Computed values

We ran r²SCAN+rVV10 on the reaction O-H* + O-SiH2Me* → (O)2SiHMe* + H2 (later ligand exchange; following O-H* + SiH3Me → O-SiH2Me* + H2; the grafted Si is bonded to one O of the surface) on OH-terminated amorphous SiO₂ (4.1 OH/nm²) (1.45 nm² cell) (remark: one patch of a glass that a learned potential made) and found that its ZPE correction to the barrier is -0.15 eV and its change in the reaction energy on including ZPE, with the products fully separated is -0.21 eV.
We ran r²SCAN+rVV10 on the reaction SiH3CH3(g) → SiH2CH3* + H* (dissociative adsorption; SiH2CH3 goes to the Ge atom and H to the Si atom) at the two atoms of one dimer (bare Si and bare Ge) on clean Si₀.₅Ge₀.₅(001)-(2×1) surface of a layer commensurate with the silicon lattice (−2.0% in-plane strain) (2.36 nm² cell) (remark: one random arrangement of the alloy) and found that its ΔE_ZPE of the intrinsic activation barrier (adsorbed state → TS) is -0.03 eV, its ZPE(TS) − ZPE(separated reactants) is 0.00 eV, its zero-point correction to E_ads before reaction is 0.03 eV and its ZPE(product) − ZPE(separated reactants) is 0.04 eV.
We ran r²SCAN+rVV10 on the etch step (*N)2SiF2 + HCl(g) → (*N)SiClF2 + *NH (HCl breaking the Si-N back bond; once the site has reacted with 1 HF) on (101̄0) surface of β-Si₃N₄ terminated by NH₂ (4.5 nm⁻²) and NH (4.5 nm⁻²) (1.32 nm² cell) (remark: a proton is already shared or passed in the adsorbed state; the saddle covers only a later part of the step) and found that its vibrational zero-point correction to ΔE‡ with respect to the pre-reaction adsorption complex is -0.03 eV.
When the reaction Si-H* + Ta(NMe2)5 → Si-NMe2* + TaH(NMe2)4 (ligand's swap with surface hydrogen) on Si(100)-(2×1), with one H on each dimer atom (1.18 nm² cell) is calculated with r²SCAN+rVV10, the ΔZPE‡ relative to the adsorbed pre-reaction complex is 0.02 eV, the ΔZPE (separated reactants → transition state) is 0.02 eV, the zero-point correction to the adsorption energy of the unreacted molecule is 0.00 eV and the zero-point energy correction to the reaction energy (separated reactants to separated products) is 0.01 eV.
When the etch step (*Ge)2(*GeH)Ge(OCH3) + HCl(g) → (*Ge)2GeCl(OCH3) + *GeH2 (HCl breaking the Ge-Ge dimer bond) on germanium (100) surface in the 2×1 reconstruction with one hydrogen atom at each end of every dimer (1.28 nm² cell) is calculated with r²SCAN+rVV10 (remark: a proton is already shared or passed in the adsorbed state), the vibrational zero-point correction to ΔE‡ with respect to the pre-reaction adsorption complex is -0.11 eV and the ΔZPE for reactant adsorption is 0.06 eV.